Computed values

Mg2Zn4SSe5 (space group Cm) by HSE06 -> mean atomic volume 23.6 Å^3/atom
CsAsCl₆ (space group F4̄3m) by MS-B86bl -> mean atomic volume 42.6 Å^3/atom
InGaAlN₃ (space group P4̄m2), Pmm2 site ordering, fraction of unlike pairs = 40% by r2SCAN (remark: doubtful: a label or description may not fit the structure that was computed) -> mean atomic volume 12.3 Å^3/atom
InGa₄As₃Bi₂ (space group R3m) by PET-OMat-S (machine-learned potential) -> mean atomic volume 28.9 Å^3/atom
TaZrInAl (space group P4mm) by PBEsol -> mean atomic volume 18.7 Å^3/atom
face-centered cubic Ar by rVV10 -> mean atomic volume 34.1 Å^3/atom
NaSnSb (space group P63mc) by PET-OMAD-S (machine-learned potential) -> mean atomic volume 31.0 Å^3/atom
Mn₂IrNi₃Ga₂ (space group P4̄m2) by PBEsol (remark: doubtful: it relaxed to a cell whose proportions differ from the given one's by over 8%) -> mean atomic volume 12.3 Å^3/atom